HZO (Pc), N–Al complex (NO–AlHf), polar orthorhombic phase, Hf and Zr in alternate (001) planes, charge +1, spin 1/2, on the O site with 2 Hf and 1 Zr at a mean 2.11 Å, about C1 symmetry, nucleus: Zr with 7 O at 2.04 to 2.30 Å, 3.08 Å from the atom with the most spin; DD-PBE0 on HSE06 geometries (remark: the isotropic part is numerically unsure by about 3 MHz; the isotropic part lacks core polarization); isotropic ⁹¹Zr HFCC: -19.0 MHz
m-zirconium dioxide, N–N complex (NO–NO), charge +2, spin 1, on the O site with 3 Zr at a mean 2.09 Å and the O site with 3 Zr at a mean 2.09 Å, about C1 symmetry, nucleus: Zr with 6 O at 2.03 to 2.31 Å and 1 N at 2.35 Å, 3.13 Å from the atom with the most spin; r2SCAN on HSE06 geometries (remark: the ground state is unsure; the isotropic part is numerically unsure by about 3 MHz; the isotropic part lacks core polarization; in a test radical the isotropic part was over 25% off the all-electron value); isotropic ⁹¹Zr HFCC: -19.9 MHz